Computed values

Formula  Space group  System  Theory  Remark  Equilibrium E$_a$ for N-vacancy-assisted diffusion from the ground-state site, V-rich [eV]  Equilibrium activation energy for diffusion by the N vacancy mechanism, relative to its most stable site (N-rich limit) [eV]
vanadium mononitride  P$\bar{6}$m2  Fe solute, rich limits set by the pure elements or spontaneous vacancies, ignoring other compounds  PBEsol on r²SCAN geometries  the same calculation in r2SCAN missed its lab check; this route is in doubt  5.47  13.74